First-principles data

Formula  Symmetry  Case  Functional  Remark  Theoretical smallest direct gap [eV]
Ag3O4P  #218  +2.25% biaxial strain parallel to (001)  PBEsol+D3(BJ)  doubtful: the gap is so narrow that the bands may be crossed or inverted  0.186
C14H10In2Cl4O4  P-1  on the lattice of C14H10Al2Cl4O4  HSE06+D3(BJ)  -  4.340